First-principles data

With ωB97M-V//r2SCAN+rVV10, we obtain for the reaction Al* + 3 F* + 2 Ga(NMe2)3(g) → Al vacancy + AlF(NMe2)2(g) + 2 GaF(NMe2)2(g) at a top Al atom (originally bonded to 5 F) on 5-coordinate surface site on α-AlF3(01-12) (simulation cell with a 1.92 nm² cross-section parallel to the surface) (remark: r2SCAN+rVV10 missed its lab check on which materials etch) an overall reaction energy per atom removed of 6.02 eV.
Calculations on the reaction Al* + 3 CF3COOH(g) → Al vacancy holding 3 H + Al(CF3COO)3(g) at a top Al atom (originally bonded to 3 O) on clean (0001) facet of α-Al2O3 (simulation cell with a 1.37 nm² cross-section parallel to the surface) with rev-vdW-DF2//r2SCAN+rVV10 (remark: r2SCAN+rVV10 missed its lab check on which materials etch) yield an overall reaction energy per atom removed of -1.79 eV.